DFT results

Q: What does DD-PBE0 on HSE06 geometries give for Si(Al)-Zn(Al) in α-Al2O3 (charge -1, spin 1/2, about C1 symmetry, nucleus: O with 1 Si at 1.74 Å and 3 Al at 1.89 to 2.08 Å, 1.74 Å from the atom with the most spin) (remark: this charge is never the stable one)?
A: The isotropic hyperfine interaction with the oxygen-17 nucleus is -104 MHz, the A_dip(¹⁷O) (A∥ = A_iso + 2A_dip) is -8.13 MHz and the integrated spin magnetization in the atom's Voronoi volume is 0.054 electrons.

Q: What does HSE06 give for Zr(Hf)-Zr(Hf) in monoclinic HfO2 (charge -1, spin 1/2, about C1 symmetry, nucleus: O with 2 Hf at 2.11 to 2.25 Å and 2 Zr at 2.15 to 2.21 Å, 2.21 Å from the atom with the most spin)?
A: The isotropic hyperfine interaction with the oxygen-17 nucleus is 0.73 MHz, the A_dip(¹⁷O) (A∥ = A_iso + 2A_dip) is -6.15 MHz, the nuclear quadrupole coupling constant of ¹⁷O is 0.32 MHz, the ηQ is 0.78, the integrated spin magnetization in the atom's Voronoi volume is 0.075 electrons and the p-projected spin magnetization within the atom's PAW sphere is 0.015 electrons.